Simulation summary

amorphous InGaZnO4, Ga atom (neighbours O at 1.83, 1.83, 1.84 and 1.89 Å; nearest metal Zn at 2.94 Å; 2.18 Å from the defect) at an O vacancy (charge +2; the missing O was bonded to 3 In and 1 Ga; nearest metals Ga at 2.2 Å, In at 2.2 Å, In at 2.3 Å, In at 2.6 Å and Ga at 3.4 Å) / HSE06 on r2SCAN geometries (remark: such values missed their lab check; a learned potential made the glass; the sign means little, as η is near 1) / quadrupole coupling C_Q of ⁷¹Ga: -21.3 MHz / field-gradient asymmetry η: 0.93
monoclinic HfO₂(010) slab contacted on both sides by TiN(001), with a surplus of 3.7 O atoms nm⁻², O atom (bonded to 3 Hf at 2.00 to 2.18 Å; 4.3 Å into the monoclinic HfO2(010) from the electrode's outer plane) in a stack / PBEsol ΔSCF on r2SCAN geometries (remark: atoms' shifts narrowly missed their lab check; one small model of the interface; the shift's zero is unsure by a few tenths of an eV) / core-level O 1s binding-energy shift (relative to the mean line 3 to 5.5 Å from the metal in the monoclinic HfO2(010)): -0.29 eV / initial-state part of the O 1s shift (relative to the mean line 3 to 5.5 Å from the metal in the monoclinic HfO2(010)): -0.33 eV / final-state (screening) part of the O 1s shift (relative to the mean line 3 to 5.5 Å from the metal in the monoclinic HfO2(010)): 0.04 eV
amorphous HfO2 with 6.7 OH per nm², reaction Ru(tmm)(CO)3 → Ru(tmm)(CO)2* + CO (Ru(tmm)(CO)3 = tricarbonyl(trimethylenemethane)ruthenium) at a full inhibitor layer of 3-hexyne (bound by hexyne + H* → C6H11*; 2.5 per nm²), less one molecule per cell,, 1.19 nm² cell, gas at 10 Pa / transition-state theory on r2SCAN+rVV10 (remark: not checked against measurements; one patch of a glass that a learned potential made; with estimated vibrations) / Arrhenius activation energy of the reaction from the adsorbed state (250 °C): 2.02 eV / log10 of the prefactor of the reaction from the adsorbed state in s⁻¹ (250 °C): 13.2 / log10 of the rate constant of the reaction from the adsorbed state in s⁻¹ (250 °C): -6.2 / log10 of the reverse rate constant in s⁻¹ (250 °C): 10.9 / log10 of the reaction probability per collision (250 °C): -17.3
gas-phase reaction SnH3Br → SnH2Br + H / ωB97M-V//PBE0-D3(BJ) / bond dissociation enthalpy at 298 K: 308.1 kJ/mol / Gibbs energy of reaction at 298 K and 1 bar: 271 kJ/mol / Gibbs energy of reaction at 500 K and 1 bar: 245 kJ/mol / Gibbs energy of reaction at 700 K and 1 bar: 219 kJ/mol
vapor-phase SiH₄ addition to MoO₂F₂ producing MoH(O)(SiH₃O)F₂ / transition-state theory with Eckart tunneling on PW6B95-D3(BJ)//ωB97X-D3(BJ) (remark: not checked against measurements; may be far slower at low pressure) / log10 of the rate constant in cm³ molecule⁻¹ s⁻¹ (100 °C, high-pressure limit): -23.2 / log10 of the rate constant in cm³ molecule⁻¹ s⁻¹ (200 °C, high-pressure limit): -21.1 / log10 of the rate constant in cm³ molecule⁻¹ s⁻¹ (300 °C, high-pressure limit): -19.7 / log10 of the rate constant in cm³ molecule⁻¹ s⁻¹ (400 °C, high-pressure limit): -18.7
the gas-phase reaction Ga(NMe2) → GaH + MeN=CH2 / CCSD(T)//PBE0-D3(BJ) (remark: not checked against measurements; the saddle lies below the separated products) / activation enthalpy at 298 K (one step): 151.6 kJ/mol
gaseous Nb(NtBu)Br2, name: dibromo(tert-butylimido)niobium / binary-encounter-Bethe (BEB) theory on Hartree-Fock orbitals with an ωB97M-V threshold (remark: not checked against measurements; Hartree-Fock's electronic state may differ from DFT's) / peak total electron-impact ionization cross section: 24.3 Å² / electron energy at the peak of the ionization cross section: 70 eV
the reaction CH3C(CH3)NC(CH3)NC(CH2)CH2* + O* → CH3C(CH2)NC(CH3)NC(CH2)CH2* + OH* on Cu(111) / r2SCAN+rVV10//rev-vdW-DF2 (remark: the same calculation in rev-vdW-DF2 missed its lab check) / activation barrier from the separately adsorbed reactants: 0.16 eV
Si in Fd-3m, interstitial K at the Frank partial of interstitial type, Burgers vector 1/3⟨111⟩, line along ⟨110⟩, fault plane (111), core structure: 5/7 ring, with every atom fourfold, one defect per 15.4 Å of line / HSE06 on r2SCAN geometries (remark: not checked against measurements) / most stable charge state (at the core, Fermi level at mid-gap): 0.00 e / most stable charge state (in the bulk, Fermi level at mid-gap): 1 e / transition level above the bulk valence band (+1/0, at the core): 0.42 eV / transition level above the bulk valence band (+1/-1, in the bulk): 0.87 eV
CaAu₅ in F4̄3m, r2SCAN structure / r2SCAN + Boltzmann transport with a constant mean free path (remark: this method missed its lab check) / apparent carrier density from the size of the mean Hall coefficient at 295 K: 5.16 ×10²² cm⁻³ / Hall mobility at 295 K per nm of mean free path: 0.608 cm²/(V s)
gas-phase ion-pair formation e⁻ + GeMe3(OAc) → GeMe3⁺ + OAc⁻ + e⁻ / ωB97M-V//ωB97X-D3(BJ) (remark: not checked against measurements) / thermochemical threshold energy at 0 K: 7.51 eV
polar o-ZrO₂ with 6.25% of the cations replaced by Be and 3.12% of the O sites left vacant as compensation, stress-free, one quasi-random Zr30Be2O62 cell, lowest unconstrained path found for polarization reversal in 32 formula units / r2SCAN+rVV10 / volume per cation site (at the transition state): 34.32 Å³ / computed band gap (at the transition state): 4.3 eV